Computed values

1. a-(Nb2O5)0.77(Ta2O5)0.23: r2SCAN+rVV10 (remark: a learned potential made the glass) mean number of nearest neighbours around a cation 5.63, bond length (mean) 1.953 Å, E_form -2.88 eV atom⁻¹
2. a-B0.5Si0.5O0.7N0.7: r2SCAN+rVV10 (remark: a learned potential made the glass) mean number of nearest neighbours around a cation 3.49, bond length (mean) 1.576 Å, E_form -1.78 eV atom⁻¹
3. a-(Nb2O5)0.794(La2O3)0.075(SiO2)0.131: r2SCAN+rVV10 (remark: a learned potential made the glass) mean number of nearest neighbours around a cation 5.58, bond length (mean) 2.000 Å, E_form -2.91 eV atom⁻¹